Computed values

rearranged form of bare β-Si3N4(0001), after adsorbing 4.0 H per nm², reaction 1/2 H2(g) → H(surface), 1.50 nm² cell / HSE06//r2SCAN+rVV10 (remark: not checked against measurements; its edge-sharing tetrahedra may be unusually reactive) / mean ΔE_rxn from zero up to this coverage: -1.45 eV / mean reaction energy between 2.7 nm⁻² and this coverage: -1.45 eV
amorphous mixed oxide of indium, gallium and zinc in the atomic proportions 3:1:1, In atom (bonded to 5 O and 1 H; to 5 O without the defect; 1.95 Å from the defect) at interstitial H (charge -1; as H on metal; nearest metals Zn at 1.9 Å, In at 1.9 Å, In at 2.1 Å, In at 3.1 Å and In at 3.2 Å) / LAK on r2SCAN geometries (remark: such values missed their lab check, which had only other elements; a learned potential made the glass; usually not the lowest form at this charge; includes a lasting rearrangement of the glass) / quadrupole coupling constant C_Q of ¹¹⁵In: -230 MHz
intermediate in the gas-phase ligand-exchange reaction ReCl5 + AlH(CH3)2 → ReHCl4 + Al(CH3)2Cl, triplet, with both the old and the new bonds, off the path / ωB97X-D3(BJ) / r(Al–Cl) for the bond made in the reaction: 2.27 Å / Al-Cl MBO (bond formed on reaction): 0.68
interstitial O in the Si2N2O/Si(001) interface region, 4.4 Å into the amorphous Si2N2O from interface 1, bonded to 2 Si at charge 0, bonded to 3 Si at charge -2 / HSE06 (remark: one site in one model; one charge is only metastable; includes a wider rearrangement of the stack; this method missed its lab check) / energy of the 0/-1 charge transition level above the valence-band maximum of silicon: 2.68 eV / thermodynamic transition level (0/-1), energy below the conduction band minimum of Si: -1.56 eV / ε(0/-1) − E_VBM, a-Si2N2O: 4.34 eV / E_C − E_t (0/-1, a-Si2N2O): 0.67 eV
amorphous InGaZnO4 slab bearing 6.9 OH per square nanometer of surface, band of the Hf-Cl stretch of Cl bonded to Hf (mixed with the motion of the slab's own bonds; one mode per cell) at the reacting site before the step O-HfCl3* + H2O → O-HfCl2(OH)* + HCl (earlier: HfCl4 binds at O-H and loses Cl as HCl), 1.2 nm² cell / r2SCAN+rVV10 (remark: not checked against measurements; one small patch, and a learned potential made the glass; other bonds also changed, which the equation doesn't show; less sure, as it couples to atoms that were held) / I_IR per cell (E ⊥ surface): 15 km/mol
amorphous mixed oxide of indium, gallium and zinc in the atomic proportions 5:1:6, O atom (bonded to 1 In, 1 Ga and 1 Zn; 1.85 Å from the defect) at interstitial H (charge +1; as a hydroxyl; nearest metals Ga at 2.6 Å, In at 2.7 Å, In at 2.8 Å, In at 2.9 Å and Zn at 3.3 Å) / r²SCAN (remark: such values missed their lab check; a learned potential made the glass) / ¹⁷O quadrupolar coupling constant C_Q: 3.31 MHz / EFG asymmetry parameter η: 0.67
the reaction CH2CHCH2* + O* → CH2CHCH* + OH* on Pt(111) / rev-vdW-DF2 (remark: this method missed its lab check) / E_act vs. separately adsorbed reactants: 1.51 eV
Al2=O• dangling bond near the a-Al2O3/1L MoS2 interface, 1.3 Å into the amorphous Al2O3 from interface 1 / HSE06+D3(BJ) (remark: one site in one model; a metastable level; the defect moves or rebonds away from this site; includes a wider rearrangement of the stack; its depth differs with its charge; this method missed its lab check) / E_t − E_V (+1/0, ML MoS2): 1.02 eV
4H-SiC, Ga–vacancy complex (GaSi–VC), 4H polytype, charge 0, spin 1/2, on the hexagonal site of Si and the quasi-cubic site of C, about Cs symmetry, nucleus: Si with 3 C at 1.87 to 1.89 Å, with the most spin / DD-PBE0 on HSE06 geometries (remark: the isotropic part lacks core polarization) / ²⁹Si Fermi contact term: -378 MHz / axial spin-dipolar term b of the ²⁹Si A-tensor (A∥ = a_iso + 2b): -45.9 MHz
cubic Ni3Al (space group #221), P at a vacancy trap on the Al sublattice, P next to 12 Ni, including the vacancy's formation, P taken from PH3 with release of H2, removed Al referred to the pure element / r2SCAN+rVV10 on rescaled r2SCAN geometries (remark: not checked against measurements; run without spin, though r2SCAN would give the crystal moments) / solution energy without ZPE correction: 0.31 eV / solution energy with zero-point vibrational energy (ZPVE) evaluated at the r2SCAN level: 0.10 eV
amorphous mixed oxide of indium, gallium and zinc in the atomic proportions 3:2:1, O atom (bonded to 2 In, 1 Ga and 1 Zn at 1.93 to 2.17 Å), defect-free, quenched sample 3 / LAK on r2SCAN geometries (remark: such values missed their lab check; a learned potential made the glass) / ¹⁷O quadrupolar coupling constant C_Q: 2.50 MHz
Rh(111) surface step HCOOH(a) → COOH(a) + H(a) (1.9 MeCp/nm² preadsorbed), 1.57 nm² cell / harmonic transition-state theory on r2SCAN+rVV10//rev-vdW-DF2 (remark: the same calculation in rev-vdW-DF2 missed its lab check on clean surfaces' barriers; the slab's lower magnetic state isn't used) / log10 of the forward rate constant in s⁻¹ at 200 °C: 9.8 / log10 of the forward rate constant in s⁻¹ at 300 °C: 10.3 / log10 of the forward rate constant in s⁻¹ at 400 °C: 10.7 / lg(k_rev/s⁻¹) at 300 °C, site-normalised, unit coverages: 1.6
amorphous Ga-Zn oxide (Ga:Zn = 1:1), Ga atom (bonded to 4 O at 1.83 to 1.92 Å) (the higher in coupling of 2 such), defect-free, quenched sample 5 / r2SCAN with semicore states (remark: such values missed their lab check; a learned potential made the glass) / ⁷¹Ga QCC (C_Q): 25.7 MHz
rutile SnO2 (space group #136), S incorporated on the O sublattice (SO), net spin 1 μB at charge +1 and 0 μB at charge 0 / r2SCAN + one-dimensional multiphonon theory with HSE06 coupling (remark: one charge is never the lowest (negative U); from an extrapolated curve; such values missed their lab check badly, and real capture can be far faster) / hole capture cross section by direct multiphonon emission at 300 K for the defect in charge state 0: 6.3e-15 cm²
GaSe monolayer, free-standing, with one top-side Se point vacancy and one Zr atom / RPBE on r2SCAN+rVV10 geometries (remark: not checked against measurements; assumes that the spin changes freely; a lower state that displaces an atom of the sheet isn't counted) / barrier to cross the sheet from its most stable binding site: 2.79 eV
rutile GeO2 (space group P42/mnm), As on Ge's site next to a vacancy of Ge, charge -2, spin 1/2, about C1 symmetry, nucleus: O with 2 Ge at 1.91 to 1.92 Å, with the most spin / r2SCAN on HSE06 geometries (remark: in a test radical the isotropic part was over 25% off the all-electron value) / a_iso(¹⁷O): -95.6 MHz / anisotropic ¹⁷O hyperfine coupling constant b (A∥ = a + 2b): -120 MHz